Simulation summary

Q: What does PBEsol give for KCuH3 [#194]?
A: The D(E) averaged from about 0.2 eV below to about 0.2 eV above E_F is 0.204 states/eV per atom, the Voigt–Reuss–Hill shear modulus is 18.95 GPa, the VRH Young's modulus is 46.95 GPa, the elastic constant C11 is 45.33 GPa, the elastic constant C12 is 15.03 GPa and the elastic constant C13 is 3.37 GPa.